AlSc3N4 in R-3m, uniaxial strain ∥ [11-20]: -1.5% by LAK => computed VBM–CBM gap 0.87 eV
Bi2Sr2MgCu2O8 in I4/mmm by DFT (LDA) => computed VBM–CBM gap 0.00 eV
Sn3GeSi2N8 in Pm, -3.6% (001) biaxial strain, out-of-plane dimension fixed by PBE+D3 => computed VBM–CBM gap 1.23 eV
cesium hexabromoselenate (Cs2SeBr6) in Fm-3m by DFT (r2SCAN) => computed VBM–CBM gap 2.10 eV